Computed values

At the B3LYP-D4/C-PCM level, the first transition state for In-O bond cleavage by HF with H₃O⁺ in the In₂O₃ cluster model In(OH)F(H₂O)-OIn(OH)₂(H₂O) in water (3 further explicit waters, etchant at 1 mol/L, its parts already together, a path on which the metal first binds the new group; at this point: In-F forms) shows a In-O distance (bond to the leaving group) of 2.134 Å, a magnitude of the imaginary frequency of 107 cm-1, a In-F distance (forming bond) of 2.840 Å and an angle between the forming bond and the bond to the leaving group of 86 degrees.

According to B3LYP-D4/C-PCM, the second transition state in the aqueous cleavage of the In-O bond of [In(OH)3-OSi(OH)3]⁻ (a cluster model of a silicate of In) by HF2⁻ (3 further explicit waters, etchant at 1 mol/L, a path on which the metal first binds the new group; at this point: In-F forms) (remark: continuum solvation is poor at so high a charge) has a In-O distance (bond to the leaving group) of 2.115 Å, a magnitude of the imaginary frequency of 72 cm-1, a In-F distance (forming bond) of 2.954 Å and an angle between the forming bond and the bond to the leaving group of 75 degrees.

At the B3LYP-D4/C-PCM level, the second intermediate in the aqueous cleavage of the In-O bond of In(OH)2(H2O)-OZn(OH)(H2O)2 (a cluster model of an oxide of In, Ga, Zn or Sn, such as IGZO or ITO) by HF (3 further explicit waters, etchant at 1 mol/L, a path on which the metal first binds the new group; at this point: with the bond whole and a new group other than water on the metal) shows a In-O distance (bond to the leaving group) of 2.474 Å, a In-F distance (new bond) of 2.080 Å and an angle between the new bond and the bond to the leaving group of 176 degrees.

According to B3LYP-D4/C-PCM, the second transition state in the aqueous cleavage of the In-O bond of In(OH)F(H2O)-OIn(OH)2(H2O) (a cluster model of In2O3) by H2O2 (keeping its O-O bond) (3 further explicit waters, etchant at 1 mol/L, a path on which the metal first binds the new group; at this point: H transfer) has a In-O distance (bond to the leaving group) of 2.174 Å and a magnitude of the imaginary frequency of 258 cm-1.

At the B3LYP-D4/C-PCM level, the second intermediate in the aqueous cleavage of the In-O bond of In(OH)2(H2O)-OGa(OH)2(H2O) (a cluster model of an oxide of In, Ga, Zn or Sn, such as IGZO or ITO) by H2O2 (keeping its O-O bond) (3 further explicit waters, etchant at 1 mol/L, a path on which the metal first binds the new group; at this point: with the bond whole and a new group other than water on the metal) shows a In-O distance (bond to the leaving group) of 2.204 Å.

According to ωB97X-D3(BJ), gaseous In(OSiH3)⁺ (doublet, cation of: (siloxo)indium) has a In-O distance of 1.974 Å.

According to B3LYP-D4/C-PCM, the second transition state in the aqueous cleavage of the In-O bond of In(OH)2(H2O)-OSn(OH)3 (a cluster model of an oxide of In, Ga, Zn or Sn, such as IGZO or ITO) by HF with H3O⁺ (3 further explicit waters, etchant at 1 mol/L, its parts already together, a path on which the metal first binds the new group; at this point: In-O breaks) has a In-O distance (bond to the leaving group) of 3.136 Å and a magnitude of the imaginary frequency of 78 cm-1.

At the B3LYP-D4/C-PCM level, the second intermediate in the aqueous cleavage of the In-O bond of In(OH)2(H2O)-OSi(OH)3 (a cluster model of a silicate of In) by F⁻ (3 further explicit waters, etchant at 1 mol/L, a path on which the metal first binds the new group; at this point: with the bond whole and a new group other than water on the metal) shows a In-O distance (bond to the leaving group) of 2.370 Å, a In-F distance (new bond) of 2.094 Å and an angle between the new bond and the bond to the leaving group of 179 degrees.